First-principles data

As incorporated on the Ge sublattice (As_Ge) in tetragonal ordered Y2Si0.5Ge0.5S (I-4m2) (1/4 substitution) was studied in SOGGA, where its DOS near E_F (about ±0.4 eV) equals 0.212 states/eV per atom.
orthorhombic Ba2Pd4As3Bi (C222) was studied in PBEsol, where its DOS near E_F (about ±0.4 eV) equals 0.549 states/eV per atom.
Within HSE06, Zn incorporated on the Ag sublattice (Zn_Ag) (site 1 of 7) in trigonal Au3Ag7In2 intermetallic (P3m1) (1/28 substitution) is found to have a DOS near E_F (about ±0.4 eV) of 0.277 states/eV per atom.
Co incorporated on the Ni sublattice (Co_Ni) in cubic CuNiP (copper nickel phosphide) (F-43m) (1/8 substitution) was studied in LDA, where its DOS near E_F (about ±0.4 eV) equals 0.606 states/eV per atom.
Ta6CoSn2 (P31m) was studied in r²SCAN+SOC, where its DOS near E_F (about ±0.4 eV) equals 0.567 states/eV per atom.
Within r2SCAN, Si incorporated on the Ge sublattice (Si_Ge) in hexagonal Ni2La2GeAs (P-6m2) (1/4 substitution) is found to have a DOS near E_F (about ±0.4 eV) of 0.653 states/eV per atom.
Within HSE06, orthorhombic Nb2Co3Cu intermetallic (Ama2) is found to have a DOS near E_F (about ±0.4 eV) of 0.498 states/eV per atom, a spin polarization near the Fermi level of 1.42 % and a maximum local spin moment of 2.113 Bohr magnetons.
Within r²SCAN+D3(BJ), Sn substituting for Ta in Ta2Nb4MoC7 (R-3m) (25% Sn) is found to have a DOS near E_F (about ±0.4 eV) of 0.338 states/eV per atom.
A neutral Nb vacancy (site 3 of 4) in ZrTaNb4N6 (P3m1) (48-atom cell) was studied in BEEF-vdW, where its DOS near E_F (about ±0.4 eV) equals 0.305 states/eV per atom.
A neutral vacancy on the Ag sublattice (V_Ag) in cubic ScZrIrAg intermetallic (F-43m) (supercell size: 32 atoms) was studied in r2SCAN, where its DOS near E_F (about ±0.4 eV) equals 0.706 states/eV per atom.
Within PBEsol, trigonal PtPd2Te6 (platinum palladium telluride) (P-3m1) is found to have a DOS near E_F (about ±0.4 eV) of 0.441 states/eV per atom.
Re incorporated on the Cr sublattice (Re_Cr) in C11b AlCr2 (I4/mmm) (1/18 substitution) was studied in PBEsol, where its DOS near E_F (about ±0.4 eV) equals 0.755 states/eV per atom.
Within LDA, a neutral vacancy on the Si sublattice (V_Si) (site 11 of 12) in rhombohedral Si6C (R3m) (supercell size: 42 atoms) is found to have a DOS near E_F (about ±0.4 eV) of 0.153 states/eV per atom.
Mg incorporated on the Ta sublattice (Mg_Ta) in 2H-TaS2 (1/8 substitution) was studied in rev-vdW-DF2 (remark: doubtful: the cells may differ in a second way, such as a distortion that only some of them made, so their differences needn't come from the stated change), where its DOS near E_F (about ±0.4 eV) equals 0.555 states/eV per atom.
Substitutional Zr (Zr_Rh) in face-centered cubic Rh (1/27 substitution) was studied in PBEsol, where its DOS near E_F (about ±0.4 eV) equals 1.300 states/eV per atom.
Within r²SCAN+rVV10, monoclinic MnVSe3 (manganese vanadium selenide) (Pm) (remark: doubtful: the average over energy may be far from the value at the Fermi level itself, and can even change the other way) is found to have a DOS near E_F (about ±0.4 eV) of 0.493 states/eV per atom.